Simulation summary

formula  system  functional  remark  result
the reaction HCOOH* → CHOH* + O* on Ru(10-15) precovered with 2.2 tmm per nm²  1.35 nm² cell, tmm: trimethylenemethane  harmonic transition-state theory on r2SCAN+rVV10//rev-vdW-DF2  the same calculation in rev-vdW-DF2 missed its lab check on clean surfaces' barriers; the layer rearranges into a lower form than its reference; an adsorbed state may be short-lived; the layer has a lower arrangement that the search missed; counts from the reactant's rearranged layer; the search may have missed a lower arrangement of the layer  log10 of the forward rate constant in s⁻¹ (200 °C) 3.5; log10 of the forward rate constant in s⁻¹ (300 °C) 5.1; log10 of the forward rate constant in s⁻¹ (400 °C) 6.2
reaction Ir(EtCp)(cod)* → Ir(cod)* + (EtCp)* on Ir(111) precovered with 3.7 CO per nm²  1.61 nm² cell, cod: 1,5-cyclooctadiene  harmonic transition-state theory on RPBE//rev-vdW-DF2  the barrier may be too high, as the path starts above the reactants' lowest state; DFT didn't follow the whole path; may be too fast, as any rise to the separated fragments isn't counted; the reactant is unbound in this method, so this means little  log10 of the forward rate constant in s⁻¹ (200 °C) -3.0; log10 of the forward rate constant in s⁻¹ (300 °C) -0.2; log10 of the forward rate constant in s⁻¹ (400 °C) 1.8
surface reaction Al(CH3)3Cl(ads) + Rh(PF3)2(ads) → Rh(CH3)(PF3)2(ads) + Al(CH3)2Cl(ads) on Rh(100)  -  harmonic transition-state theory on optB88-vdW//rev-vdW-DF2  the same calculation in rev-vdW-DF2 missed its lab check on barriers; a ligand is bound by another atom than usual; only an estimate, as no saddle converged  log10 of the forward rate constant in s⁻¹ (200 °C, per site at unit coverages) 7.1; log10 of the forward rate constant in s⁻¹ (300 °C, per site at unit coverages) 8.1; log10 of the forward rate constant in s⁻¹ (400 °C, per site at unit coverages) 8.9
NH3 + I → NH2 + HI reaction with all species adsorbed on Mo(111)  -  harmonic transition-state theory on RPBE//rev-vdW-DF2  the barrier may be too low, as DFT didn't follow the whole path; the saddle is mainly another motion than the bond's breaking  log10 of the forward rate constant in s⁻¹ (200 °C, per site at unit coverages) -9.8; log10 of the forward rate constant in s⁻¹ (300 °C, per site at unit coverages) -5.7; log10 of the forward rate constant in s⁻¹ (400 °C, per site at unit coverages) -2.9; log10 of the backward rate constant in s⁻¹ (300 °C, per site at unit coverages) 10.2